Computed values

TiN(111), with a full layer of O in the places of the next N, after adsorbing 9.7 Cl per nm², 0.93 nm² cell | RPBE//r²SCAN+rVV10 (remark: a rebuilt layer, which a real surface needn't reach) | work function Φ: 5.71 eV | modification-induced work function change, ΔΦ: 0.34 eV
amorphous Al2O3 on cubic bixbyite In2O3(001), mean line of the regular Al atoms inside the amorphous Al2O3 in a stack | HSE06 ΔSCF (remark: one small model of the interface) | core-level Al 2p binding energy (from the valence band maximum of bixbyite In2O3, calibrated to one measured line): 71.86 eV
6-atom Cu cluster on hydroxylated monoclinic HfO2(-111), with 2.3 terminal OH and 2.3 bridging OH per nm², energetically best mounded or standing shape | r²SCAN+rVV10 | shortest Cu-Cu internuclear distance in the cluster: 2.27 Å | nearest-neighbor distance to a surface O atom: 1.95 Å | net atomic charge summed over the cluster, Bader method: 0.26 e | sum of the Hirshfeld spin moments of the cluster atoms: 0.0 μ_B | cluster adhesion energy referenced to the unrelaxed gas-phase cluster in its supported shape (positive means bound): 4.83 eV
atomic O adsorbed on W(110), with half a layer of O in threefold hollows (2×1), θ = 0.88 nm⁻² | rev-vdW-DF2 (remark: a bond of the surface opens) | closest bonding distance of adsorbate O to surface W: 2.05 Å
4H-carborundum, defect pair of B incorporated on the Si sublattice and Al incorporated on the Si sublattice, 4H polytype, charge state -1, point group Cs | HSE06 at r²SCAN's lattice | mean B–C distance (defect B to 3 C neighbours): 1.638 Å
amorphous phase of In-Ga-Zn-O with 4:1:1 cation stoichiometry, O atom (bonded to 4 In at 2.12 to 2.20 Å), quenched sample no. 1, free of defects | HSE06 on r²SCAN geometries (remark: such values missed their lab check; a learned potential made the glass) | C_Q (e²qQ/h) of ¹⁷O: -1.46 MHz
gas-phase reaction B(nBu)Cl2 → BHCl2 + C4H8, C4H8: 1-butene | transition-state theory on PBE0-D3(BJ) (remark: not checked against measurements) | base-10 logarithm of the high-pressure limiting rate constant (in s⁻¹) at 200 °C: -4.0 | base-10 logarithm of the high-pressure limiting rate constant (in s⁻¹) at 300 °C: -1.0 | base-10 logarithm of the high-pressure limiting rate constant (in s⁻¹) at 400 °C: 1.1
reaction MoCpCl2* → MoCl2* + (Cp)* on Mo(110) | r²SCAN+rVV10//rev-vdW-DF2 (remark: the same calculation in rev-vdW-DF2 missed its lab check; only an estimate, as no saddle converged) | forward barrier Ea,fwd, referenced to the adsorbed reactant: 0.93 eV
bare RuAl(110), O atom (bonded to Al and 2 Ru of the surface) of adsorbed atomic O, coverage 1.00 per nm² | r²SCAN ΔSCF on r²SCAN+rVV10 geometries (remark: its lab check passed, but had no case like this) | Fermi-referenced O 1s XPS binding energy calibrated to a single measured peak: 529.81 eV
methyl-functionalized amorphous SiO2 (model of SiOCH) with 2.8 Si-CH3/nm² and 1.4 OH/nm², reaction O-[C3H9Si]* + RuCpEt(CO)2 → O-Ru(C5H5)(CO)2* + [C3H9Si]Et (RuCpEt(CO)2 = dicarbonyl(cyclopentadienyl)(ethyl)ruthenium) at a full inhibitor layer of (dimethylamino)trimethylsilane (bound by SiMe3(NMe2) + H* → SiC3H9* + C2H7N; 0.7 per nm²), cell footprint 1.45 nm², gas pressure set to 10 Pa | transition-state theory on ωB97M-V//r²SCAN+rVV10 (remark: not checked against measurements; a higher saddle may lie on the way; a spectator ligand has slipped on or left its metal; one patch of a glass that a learned potential made; the slab may have a lower form; with estimated vibrations) | log10 of the site-normalised net rate (s⁻¹) at 150 °C, parallel reactions not considered: -38.4 | log10 of the site-normalised net rate (s⁻¹) at 250 °C, parallel reactions not considered: -31.4 | log10 of the site-normalised net rate (s⁻¹) at 350 °C, parallel reactions not considered: -26.6
free pair of neutral chlorine and gallium atoms, lowest electronic state found, relative to the separated-atom limit | scalar-relativistic MP2 (remark: not checked against measurements) | V(r = 1.8 Å): -3.229 eV | V(r = 2 Å): -4.634 eV
ion-pair production in the gas phase (e + TaF3(OH) → TaF3⁺ + OH⁻ + e) | CCSD(T)//ωB97X-D3(BJ) (remark: not checked against measurements) | thermodynamic threshold energy at 0 K: 11.14 eV
Al2O3(0001) (α phase, clean surface), ordered monolayer of the sulfonic acid C8H18O3S (R-SO3H → RSO3* + H*, R = octyl, H* on a surface anion), grafting density 3.41 molecules/nm², 2 per simulation cell | BEEF-vdW on rev-vdW-DF2 geometries (remark: this kind of calculation missed its lab check; such changes were mostly too negative) | coating-induced work function change Δφ from the vacuum level shift under flat-band conditions: 0.04 eV
CH3C(O)2CC(CH2)O(ads) on Rh(211) | RPBE//rev-vdW-DF2 (remark: the same calculation in rev-vdW-DF2 missed its lab check) | formation energy E_f with respect to gaseous CH4, H2O and H2: 8.36 eV
the aqueous half-reaction [Au(OH)4]⁻ + 2 H⁺ + 2 e⁻ ⇌ [Au(OH)2]⁻ + 2 H2O | LC-ωPBE-D3(BJ)/SMD//B3LYP-D4 with no outer waters (remark: the same calculation in ωB97M-V/SMD missed its lab check; the method's mean absolute error on like measurements is 0.44 V) | standard reduction potential E° versus the standard hydrogen electrode: 1.15 V
OSiO adsorbate on NbSi2(10-12), Si-terminated | r²SCAN+rVV10//rev-vdW-DF2 (remark: the same calculation in rev-vdW-DF2 missed its lab check) | formation energy E_f with respect to gaseous H2O, SiH4 and H2: -2.75 eV